V_O–2H complex near the interface of SiO2 on the polar GaN faces, SiO2/GaN interface #1 (Ga-polar, (0001)), 2.5 Å on the amorphous SiO2 side / HSE06 (remark: one site in one model; the defect moves or rebonds away from this site; not checked against measurements) / binding energy (positive if bound) relative to 2 separate atoms of interstitial H 3.9 Å into the amorphous SiO2 (Fermi level at mid-gap of GaN) -1.41 eV